First-principles data

r²SCAN gives an O atom (bonded to 1 In and 2 Ga; 3.46 Å from the defect) at an O vacancy (charge 0; the missing O was bonded to 3 Ga; nearest metals Ga at 1.5 Å, Ga at 1.6 Å, Ga at 2.4 Å, In at 3.4 Å and Ga at 3.4 Å) in amorphous In-Ga-O with In:Ga = 1:1 (remark: not checked against measurements; a learned potential made the glass; with the core hole its sign may differ) an initial-state oxygen 1s core-electron binding energy minus its mean value in the film without defects of -0.02 eV and a defect-induced initial-state shift in the O 1s binding energy of the same atom of -0.12 eV.
r²SCAN + Landauer transport gives (101)-twinned MnP-type NiSi with Ni replaced by Ru at the twin boundary (areal solute density 0.99 atoms/nm²) (remark: this method missed its lab check on pure metals' clean boundaries; a lower structure may exist; the solute hardly binds there; the solute's site lies off the boundary plane; may not be converged) a ΔRA relative to the clean boundary of 0.39 fΩ m², a RA of 2.06 fΩ m², a mean electron reflection probability of 56.3 % and an area-normalized Landauer conductance of 0.2728 ×10¹⁵ S/m².
HSE predicts that nitrogen vacancy near the interface of (1-100)-oriented GaN with SiO2 (6.2 Å into the GaN from interface 1, total charge +1, reaction: the N vacancy + H2 → 2 H on its cations) (remark: one path at one site in one model; not checked against measurements) has a backward barrier of 1.93 eV.
r²SCAN+rVV10 gives tetragonal P42/nmc ZrO2 with Y substituting 12.5% of the cation sites and charge-compensating vacancies on 3.12% of the O sites (film constrained in plane to the (001) net of the polar phase, biaxially strained by 0%, own lowest-energy orientation, alloy modeled by one Zr28Y4O62 SQS) (remark: the tetragonal cell is distorted, and is tetragonal only on average) an average Bader charge per Y atom of 2.26 e, an average Bader charge per Zr atom of 2.69 e and an average Bader charge per O atom of -1.36 e.
LAK with a full core hole on r²SCAN geometries predicts that a hydroxyl's O at interstitial H (charge +1) in amorphous multicomponent oxide with In, Ga and Zn cations in a mole ratio of 2:1:2 (remark: such values missed their lab check; a learned potential made the glass; some sites aren't minima in HSE06; some sites include a lasting rearrangement of the glass) has a ΔE_onset at the O K absorption edge (same atom, with defect minus without), mean over the 6 sites with 2 In + 1 Zn coordination of 2.00 eV, a ΔE_onset at the O K absorption edge (same atom, with defect minus without), mean over the 4 sites with 1 In + 1 Zn coordination of 1.67 eV, a ΔE_onset at the O K absorption edge (same atom, with defect minus without), mean over the 4 sites with 1 In + 2 Zn coordination of 2.07 eV, a mean O K-edge XAS centroid shift over 28 sites, relative to the same atom in the defect-free structure of 1.03 eV, an O K-edge absorption centroid shift relative to the same atom without the defect, minimum over 28 sites of 0.60 eV and an O K-edge absorption centroid shift relative to the same atom without the defect, maximum over 28 sites of 1.51 eV.
harmonic transition-state theory on optB88-vdW//rev-vdW-DF2 predicts that the reaction Rh(CH2CHCHCH2)(Cp)* → Rh(Cp)* + CH2CHCHCH2* on Rh(111) precovered with 10.2 O per nm² (supercell area of 1.57 nm²) (remark: the same calculation in rev-vdW-DF2 missed its lab check on clean surfaces' barriers; an adsorbate's ring lies on the surface, and has nearly left its metal; DFT didn't follow the whole path; may be too fast, as any rise to the separated fragments isn't counted) has a log10(k1/s⁻¹), forward step, T = 200 °C of 7.0, a log10(k1/s⁻¹), forward step, T = 300 °C of 8.6 and a log10(k1/s⁻¹), forward step, T = 400 °C of 9.6.
rev-vdW-DF2 predicts that the band of the bend of CH bonded to two C and Ru (mixed with the skeletal bend at CH bonded to two C and Ru; the 7th highest in wavenumber of 7 such; 10 modes per cell) at the reacting site after the step RuCp2 → Ru(C5H5)* + C5H5* on Ru(0001) covered by a quarter monolayer of hcp-hollow O in a (2×2) structure (1.0 nm² surface cell) (remark: such values missed their lab check in r2SCAN+rVV10; another conformer than in r2SCAN+rVV10; the product may have lower forms) has an ω_harm (intensity-weighted mean) of 777 cm^-1.
RPBE on rescaled r²SCAN geometries gives a free-standing 0.65 nm thick (11-20) film of hexagonal molybdenum phosphide (MoP) (No. 187) (4 atomic planes, ordered array of 5.6 H adatoms per nm² on the upper surface, at 300 K, current flow in the [1-100] direction) (remark: not checked against measurements; functionals differ widely on its moments) a ballistic conductance per unit width of 2.94 G₀/nm, a specific ballistic conductance Gb/A of 0.350 ×10¹⁵ S/m², a ballistic conductance per area normalized to the bulk value of 0.586, a σ/σ_bulk (same constant τ) of 0.216, a majority-spin ballistic conductance fraction G_maj/(G_maj + G_min) of 49 % and a ballistic conductance normalized to the clean-film value in the same crystallographic direction of 0.967.